DFT results

In5GaN6 in P31m; GW (G0W0@HSE06); computed E_gap 0.85 eV